Calculations on tetragonal CrTiN$_{2}$ (space group P4/mmm, No. 123) (+2.4% biaxial strain in the (110) plane, other dimensions held) with optB86b-vdW yield a density of states within about 0.2 eV of the Fermi level of 0.374 states/eV per atom, a mean Fermi velocity of 5.141 10⁵ m/s, a spin polarisation near the Fermi level of -9.18 % and a largest spin moment on one atom of 2.394 μB.
With DFT-PBE, we obtain for cubic PbAg$_{2}$ (space group Fm-3m, No. 225) (remark: doubtful) a density of states within about 0.2 eV of the Fermi level of 0.423 states/eV per atom.
Calculations on CuSbF4 (space group Cmmm) with SCAN (remark: doubtful) yield a density of states within about 0.2 eV of the Fermi level of 0.415 states/eV per atom.
Calculations on hexagonal AgCo (space group P-6m2, No. 187) with SCAN yield a density of states within about 0.2 eV of the Fermi level of 0.468 states/eV per atom, a mean Fermi velocity of 5.888 10⁵ m/s, a spin polarisation near the Fermi level of -46.31 % and a largest spin moment on one atom of 2.008 μB.